Calculated properties

## GaAl2B2N5 [R3m], on the lattice of InAl2B2N5
r²SCANh results
calculated band gap: 3.85 eV

## GeSiCSn [No. 25]
DFT (PBEsol) results
lattice constant a: 3.238 Å
lattice constant b: 3.970 Å
lattice constant c: 5.552 Å
density: 5.385 g/cm³
mean distance to the nearest neighbour: 2.114 Å

## TiNbSi4 [No. 22], -2.4% equibiaxial strain in (010)
DFT (PBE) results
longest distance from Si to its first shell of neighbours: 3.238 Å
strain normal to the (010) plane: 0.745 %

## ordered In0.75Al0.25N [No. 6]
revPBE results
remark: doubtful: it includes the strain energy of another functional's geometry
formation energy: -0.07 eV/atom